Simulation summary

According to HSE, Cs2ScAlTe4 in C2 has an enthalpy of formation of -1.19 eV atom⁻¹.